Computed values

Within rev-vdW-DF2, surface decomposition of SiHF* to SiF* + H* on the Si termination of Mo$_5$Si$_3$(110) (remark: not checked against measurements) is found to have a ΔE of reaction with adsorbates at infinite separation of -0.20 eV. A N–vacancy defect pair (NS–VW) in 2H-S$_2$W (2H polytype, at the measured lattice, charge 0, Cs symmetry, local vibrational mode: the highest of 2) was studied in r2SCAN, where its fractional contribution of the defect's nitrogen atom to the kinetic energy of the mode equals 0.81, its fraction of the mode's kinetic energy on one S atom 1.81 Å from the defect N atom equals 0.17 and its polar angle θ of the displacement relative to c (defect N) equals 34 °. Within LAK on r2SCAN geometries, an O atom (bonded to 4 Zn; 3.34 Å from the defect) at an O vacancy holding one H (charge +1; as H on metal; the missing O was bonded to 4 Zn; nearest metals Zn at 1.7 Å, Zn at 2.0 Å, Zn at 2.2 Å, Zn at 2.7 Å and Zn at 3.2 Å) in amorphous oxide of Ga and Zn in the atomic ratio 1:2 (remark: such values missed their lab check; a learned potential made the glass) is found to have a ¹⁷O quadrupole coupling C_Q (eQV_zz/h) of -2.55 MHz. H at an interstitial site (H$_\text{i}$) in zinc-blende GaSb (space group F$\bar{4}$3m, cubic) (charge +1, C3v symmetry, local vibrational mode: the 2nd highest of 2, a bend or wag of H across its bonds to Sb and Ga, 2-fold degenerate) was studied in r2SCAN (remark: less sure, as it changed much with one k-point), where its harmonic vibrational frequency equals 335 1/cm. CH$_3$C(C)O* → CH$_3$CC* + O* on the Si-terminated MnP-type RhSi(011) surface (b < a < c setting) with 15.2 Si nm⁻² preadsorbed (in-plane cell area 1.58 nm²) was studied in rev-vdW-DF2 (remark: this method missed its lab check on clean surfaces' barriers; the barrier may be too high, as the path starts above the reactants' lowest state; the surface itself rearranges; the clean surface was searched harder than the layer), where its transition-state energy relative to that on the clean surface, both referenced to the gas phase equals -0.67 eV. SiHCl$_2$ on nickel-terminated δ-Ni$_2$Si(100) (axes b < a < c) with a pre-existing PF$_3$ coverage of 2.9 per nm² (in-plane cell area 1.05 nm²) was studied in rev-vdW-DF2 (remark: the layer rearranges into a higher form than its reference, and a lower one may exist), where its shortest interfacial Si–Ni bond, adsorbate Si to surface Ni equals 2.23 angstrom, its shortest interfacial H–Ni bond, adsorbate H to surface Ni equals 1.61 angstrom, its shortest interfacial Cl–Ni bond, adsorbate Cl to surface Ni equals 2.32 angstrom, its maximum Cl–Si bond distance in the adsorbate equals 2.19 angstrom and its Si–H bond length in the adsorbate equals 1.66 angstrom. A Be–Mg defect pair (BeSi–MgSi) in 4H-CSi (4H polytype, charge 0, spin 1, on the hexagonal site of Si and the hexagonal site of Si, about C1 symmetry, nucleus: Si with 4 C at 1.84 to 1.90 Å, 1.87 Å from the atom with the most spin) was studied in DD-PBE0 on HSE06 geometries (remark: may be spin-contaminated; the isotropic part lacks core polarization), where its isotropic ²⁹Si hyperfine parameter A$_{iso}$ equals 14.1 MHz and its anisotropic part b of the silicon-29 hyperfine interaction (where A∥ = a + 2b) equals -1.35 MHz. Within LAK on r2SCAN geometries, InAlP2 (P-4m2) with Ge on 12.5% of the In sites (1.4×10²¹ cm⁻³) (ordered alloy, periodic array of neutral dopants, at the undoped r2SCAN lattice, no spin-orbit coupling) (remark: not checked against measurements) is found to have a doping-induced valence band edge shift (aligned at the host cores) of -0.052 eV, a spectral weight retained by the valence band edge of 96 %, a Ge contribution to the valence band maximum of 0.7 %, a VB edge exchange splitting (minority spin minus majority spin) of 0.029 eV, a CBM shift upon doping, with host-core alignment of -0.103 eV and a band-unfolding weight of the CBM state of 96 %. interstitial oxygen in amorphous InGaZnO$_4$ quenched at 270 K/ps (site that relaxes to a peroxide ion in charge state 0, with one O bonded to two Ga at 1.98 and 2.12 Å and the second O to two In at 2.09 and 2.22 Å) was studied in r2SCAN (remark: a learned potential made the glass; not checked against measurements, and a related check on crystals missed; one site in one model; includes a lasting rearrangement of the glass), where its ε(0/2-) − E$_v$ equals 0.10 eV. a Si vacancy with added 3 H near the interface of SiO2 on 4H-SiC(11-20) (Δz = 2.3 Å into 4H-SiC from interface 1) was studied in TASK (remark: one site in one model; shallow levels aren't counted), where its lowest-formation-energy charge state with the Fermi level at the valence band edge of 4H-SiC equals 0.00 e and its defect charge state with the Fermi level at the conduction band edge of 4H-SiC equals -1 e. Hf-site Cu (CuHf) in tetragonal HfO$_4$Si (space group I4$_1$/amd, tetragonal) (charge 0, spin 3/2, about Cs symmetry, nucleus: O with 1 Si at 1.63 Å, 1 Cu at 1.98 Å and 1 Hf at 2.27 Å, 1.98 Å from the atom with the most spin) was studied in HSE06 (remark: a lower, rearranged state exists; the ground state is unsure), where its integrated p spin density inside the atomic PAW sphere equals 0.104 electrons. Within ωB97X-D3(BJ), the gas-phase ligand-exchange reaction Pt(CH$_3$)$_2$(CO)$_2$ + SiCl(CH$_3$)$_3$ → Pt(CH$_3$)Cl(CO)$_2$ + Si(CH$_3$)$_4$ is found to have a length of the new platinum–chlorine bond in the first reaction product of 2.30 angstrom, a Mayer bond order (MBO) of the newly formed Pt–Cl bond in the first product of 0.77, a Hirshfeld partial charge on the Pt atom of the first product of 0.30 e, a Si-C distance (new bond, second product) of 1.88 angstrom, a Mayer bond order (MBO) of the newly formed Si–C bond in the second product of 1.12 and a net charge on Si in the second product from Hirshfeld population analysis of 0.39 e. Within r2SCAN, an O atom (bonded to 4 Zn; 3.15 Å from the defect) at interstitial H (charge +1; as a hydroxyl; nearest metals Zn at 2.3 Å, Zn at 2.4 Å, Zn at 2.5 Å, Zn at 2.5 Å and Zn at 2.8 Å) in amorphous In-Zn oxide (In:Zn = 1:5) (remark: such values missed their lab check; a learned potential made the glass; the sign means little, as η is near 1) is found to have a ¹⁷O quadrupole coupling C_Q (eQV_zz/h) of -2.86 MHz and a η (EFG) of 0.97. A Ti atom (in Cl3Ti; bonded to 3 Cl, and to 2 O of the surface) of the adsorbed product of the step O-H* + TiCl4 → O-TiCl3* + HCl on hydroxylated bixbyite Y2O3(111), with 3.1 bridging OH per nm² (coverage 0.52 per nm²) was studied in PBEsol ΔSCF on r2SCAN+rVV10 geometries (remark: its lab check passed, but had no case like this; its calibration, in a metal, may not carry over; the product may have lower forms; less sure, as electrons probably drifted into a level that the hole pulls down; less sure for a transition metal in a compound), where its Ti 2p3/2 core-level binding energy (CLBE, from the surface's pre-adsorption vacuum level, aligned to one measured peak) equals 460.50 eV. An O atom (neighbours Ga at 1.81 Å (which has 4 O), Ga at 1.87 Å (5 O), Ga at 2.03 Å (6 O); 3.82 Å from the defect) at interstitial H (charge -1; as H on metal; nearest metals Ga at 1.6 Å, Ga at 1.8 Å, Ga at 2.8 Å, Ga at 2.8 Å and Ga at 3.0 Å) in amorphous Ga2O3 was studied in r2SCAN (remark: such values missed their lab check; a learned potential made the glass; usually not the lowest form at this charge; includes a lasting rearrangement of the glass), where its ¹⁷O quadrupole coupling C_Q (eQV_zz/h) equals 3.50 MHz and its η (EFG) equals 0.56. The reaction O-H* + SiH3(NiPr2) → O-SiH3* + HNiPr2 (first ligand exchange) on Si(111), with one OH on each top Si atom (in-plane supercell area of 1.15 nm²) was studied in RPBE//r2SCAN+rVV10 (remark: r2SCAN+rVV10 missed its lab check on barriers), where its energy barrier relative to the adsorbed reactants equals 0.60 eV, its transition-state energy relative to the separated reactants equals 1.06 eV, its backward activation energy from the adsorbed product complex equals 1.33 eV and its overall kinetic barrier (largest E$_{later}$ − E$_{earlier}$ over all pairs of states, counting desorption) equals 1.06 eV.